compound & space group & case & theory & remark & length of the most stretched Ru–Al bond at 12.5% tensile strain [Å] \\
\hline
cubic AlRu & #221 & under [211] uniaxial tensile stress & r2SCAN & run without spin, though a magnetic state lies lower at the highest stress & 2.858 \\